a 2-atom Ir cluster on bare monoclinic WO3(001) (lowest flat-lying form) was studied in r2SCAN+rVV10 (remark: an atom lies within the surface), where its minimum Ir–Ir distance within the cluster equals 2.49 Å, its shortest interatomic distance to O in the surface equals 1.99 Å, its cluster net charge from Bader analysis equals 1.15 e, its net Hirshfeld spin moment of the cluster equals 0.9 μB and its binding energy of the cluster to the surface, relative to the free cluster in the same frozen geometry (positive if bound) equals 4.78 eV.

Within LC-ωPBE-D3(BJ)/SMD//B3LYP-D4, the breaking of the Si-N bond of the SiN_x model cluster Si(OH)2F-NHSiH3 by the H3PO4/H3O⁺ pair in water (3 further explicit waters, etchant at 1 mol/L, its parts already together, associative path) (remark: this method missed its lab check; the change with temperature is unreliable; ωB97M-V's Si-N barriers are far below those from measured etch rates) is found to have a log10 of the Eyring rate constant per bond (s⁻¹) at 80 °C and 1 M preassociated etchant of 7.2 and a log10 of the Eyring rate constant per bond (s⁻¹) at 160 °C and 1 M preassociated etchant of 6.3.

Within PBEsol (partly with r2SCAN force constants) + T-matrix, La_{Be} in wurtzite beryllia (charge +1) (remark: not checked against measurements; the defect's scattering is probably a little low; a charged defect's resonance can depend on the cell's size) is found to have a f_res,min from the phonon scattering phase shifts, sharp or broad resonance of 2.6 THz.

Within ωB97M-V//ωB97X-D3(BJ), the product complex of the gas-phase oxygen transfer NbHCp2 + N2O → NbH(O)Cp2 + N2 (triplet) (remark: not checked against measurements) is found to have a H(298 K) − ΣH(free reactants, 298 K) of -172.6 kJ/mol.

Within r2SCAN on r2SCAN+rVV10 geometries, a Cl atom (bonded to Si; one of 4 alike) of intact adsorbed Si2Cl6 on clean Al(111) (coverage 0.91 per nm²) (remark: partly dissociated, with a bond stretched by over 18%; at best metastable, as a reacted form is lower) is found to have a Bader charge on Cl in the ground state of -0.73 e and a spread of the Cl 2p3/2 initial-state shifts across like atoms (highest minus lowest) of 0.30 eV.

A surface O atom (bonded to 2 Al, and to Si of the adsorbate; 0.2 Å above the adsorbate-free surface's top heavy atom) beside reacted SiMe3(NMe2) (split into C4H12NSi (on Al and O) and CH3 (on Al)) on bare a-Al2O3 (coverage 0.90 per nm²) was studied in HSE06 ΔSCF on r2SCAN+rVV10 geometries (remark: its lab check passed, but had no case like this; one small patch, and a learned potential made the glass; other products may be lower), where its EB(O 1s) (adsorbate-free surface E_vac = 0, calibrated to one experimental line) equals 537.54 eV and its oxygen 1s core-electron binding energy shift (ΔCEBE) from the same level in the substrate equals 0.72 eV.

An F atom (bonded to Si, and to Ti of the surface; one of 2 alike) of intact adsorbed SiF4 on bare anatase TiO2(101) (coverage 0.86 per nm²) was studied in PBEsol ΔSCF on r2SCAN+rVV10 geometries (remark: not checked against measurements; at best metastable, as a reacted form is lower), where its F 1s BE shift (reference: F attached to Si in SiF4 vapor) equals -3.27 eV.

Ge migration by the vacancy mechanism in Ti2AlC (P63/mmc) (on Al's site, paired with a vacancy of Al) was studied in PBEsol on r2SCAN geometries (remark: the same calculation in r2SCAN missed its lab check; diffusion in real samples may be far faster), where its Ea for diffusion, equilibrium cv, vs. bulk Al equals 3.80 eV.

Within r2SCAN with semicore states, an O atom (bonded to 1 In and 2 Ga at 1.88 to 2.15 Å) in amorphous In-Ga-Zn oxide (In:Ga:Zn = 2:3:1) (defect-free, quenched sample 3) (remark: such values missed their lab check; a learned potential made the glass) is found to have a NQCC C_Q for ¹⁷O of 5.74 MHz.

Within HSE06 on r2SCAN+rVV10 geometries, polar o-ZrO2 co-doped with cation-site Sc (3.12%) and anion-site Cl (1.56%) (stress-free, one quasi-random Zr31ScO63Cl cell, uniform polarization reversal through the tetragonal structure) is found to have a calculated energy gap (at the transition state) of 5.55 eV.

Within HSE06 on r2SCAN geometries, an O atom (bonded to 3 Ga; 3.17 Å from the defect) at an O vacancy holding one H (charge -1; as H on metal; the missing O was bonded to 3 Ga; nearest metals Ga at 1.5 Å, Ga at 1.8 Å, Ga at 2.2 Å, Ga at 3.3 Å and Ga at 3.4 Å) in a-Ga2O3 (remark: such values missed their lab check; a learned potential made the glass; metals trap two of the electrons) is found to have a NQCC C_Q for ¹⁷O of 5.89 MHz.

The band of the C-C stretch of CH2 bonded to C and Si (mixed with the C-C stretch of CH3 bonded to C; one mode per cell) at the reacting site after the step O-H* + Si(nPr)Cl3 → O-Si(nPr)Cl2* + HCl on a-SiO2 surface at a coverage of 4.1 OH/nm² (1.5 nm² cell) was studied in r2SCAN+rVV10 (remark: not checked against measurements; one small patch, and a learned potential made the glass; the product may have lower forms), where its IR intensity per cell with the field normal to the surface equals 16 km/mol.

A free-standing 0.87 nm thick (111) film of TiSi2 (titanium disilicide) (Fddd) (with a the shortest axis and c the longest, 14 atomic layers, both faces Si-terminated and cut 0.28 Å above the next Si layer, with 4.4 H atoms/nm² adsorbed in an ordered layer on the top face) was studied in PBEsol on rescaled r2SCAN geometries, where its density of states at the Fermi energy per conductor atom equals 0.417 states/(eV atom).

a Si dangling orbital (•Si≡Ge2Si) in the near-interface region of HfO2/SiO2 on (001)-oriented Si0.75Ge0.25 strained to the Si lattice (0.6 Å into the Si0.75Ge0.25 from interface 4, the lower (001) face of Si0.75Ge0.25 against SiO2, total charge 0, reaction: Si• + HCl → Si-Cl + H) was studied in LC-ωPBE (remark: one path at one site in one model; not checked against measurements), where its ΔE_rxn (separated reactants → separated products) equals 1.36 eV.

Ga–As bond cleavage in Ga(OH)2(H2O)-AsH2 (a cluster model of GaAs) by H3PO4 in aqueous solution (4 further explicit waters, etchant at 1 mol/L, a path on which the metal first binds the new group) was studied in PBE0-D3(BJ)/SMD//B3LYP-D4 (remark: this method missed its lab check; includes the metal's uptake of water; the metal may hold too few waters), where its ΔG(TS3, Ga–As cleavage) vs. separated reactants at 25 °C equals 7.0 kJ/mol.

Within r2SCAN molecular dynamics, a recoiling Ga atom in GaN (gallium(III) nitride) (P63mc) (wurtzite structure, bonded to 4 N, 192-atom cell at 0 K, kicked about 3° off [11-20], 33° from pointing at a bonded neighbour, on a line that passes 0.2 Å from the Ga atom 3.2 Å ahead) is found to have a highest kinetic energy reached by any atom except the primary knock-on atom after a recoil of 11.9 eV of 2.0 eV, a highest kinetic energy reached by any atom except the primary knock-on atom after a recoil of 14.3 eV of 2.8 eV, a highest kinetic energy reached by any atom except the primary knock-on atom after a recoil of 17.2 eV of 3.8 eV, a highest kinetic energy reached by any atom except the primary knock-on atom after a recoil of 20.6 eV of 5.3 eV, a highest kinetic energy reached by any atom except the primary knock-on atom after a recoil of 24.8 eV of 7.2 eV and a highest kinetic energy reached by any atom except the primary knock-on atom after a recoil of 29.7 eV of 9.6 eV.